DFT results

DFT (PBEsol) run on orthorhombic Fr₄Br₃I in Cmmm, No. 65 finished: ΔH_f = -1.76 eV/atom
MACE-MPA-0 (machine-learned potential) run on cubic Cr₈N in Fm3̄m, No. 225 finished: frequency of the lowest Γ-point optical mode (negative values denote imaginary frequencies) = 65.12 cm-1
r2SCAN meta-GGA run on Sr2HFCl2 in P-4m2 finished: ε(0) = 8.4
DFT (PBEsol) run on trigonal Zn₂HgCd₅S₈ in P3m1, No. 156, with the lattice vectors of Cd₅HgZn₂Se₈ finished: computed electronic band gap = 0.47 eV
RPA@r²SCAN run on rhombohedral PtRh in R3̄m, No. 166 (remark: doubtful: it includes the strain energy of another functional's geometry) finished: ΔH_f = -0.01 eV/atom
PET-OMAD-S (machine-learned potential) run on NaLiH2S2 in C2 finished: Hill shear modulus = 7.74 GPa, isotropic Young's modulus in the Voigt–Reuss–Hill (VRH) scheme = 20.36 GPa, Voigt-Reuss-Hill Poisson ratio ν_VRH = 0.316, speed of sound (longitudinal, polycrystalline) = 4.411 km/s, speed of sound (shear waves, polycrystal) = 2.287 km/s, Debye temperature Θ_D from the average sound velocity = 290.9 K
MACE-MPA-0 (machine-learned potential) run on rhombohedral CuRh in R3̄m, No. 166 finished: ΔH_f = 0.06 eV/atom
TPSSh run on B2NP in P-4m2, at 8 GPa finished: computed electronic band gap = 1.04 eV
DD-r²SCANH run on wolframite indium tantalate in P2/c, No. 13, under +6.75% shear between [100] and [010] finished: computed electronic band gap = 6.22 eV
r²SCAN+rVV10 run on tetragonal SnHfSe in P4/nmm, No. 129 (remark: doubtful) finished: DOS near E_F (about ±0.2 eV) = 0.233 states/eV per atom
r2SCAN meta-GGA run on Sc4MoAl3 in I4/mmm finished: mean atomic volume = 19.1 Å^3/atom
DFT (PBEsol) run on triclinic Zn₂Ag₄Si₂Se₃S₅ in P1, No. 1, +4.5% uniaxial deformation along [100], cell otherwise fixed finished: frequency of the lowest Γ-point optical mode (negative values denote imaginary frequencies) = 35.48 cm-1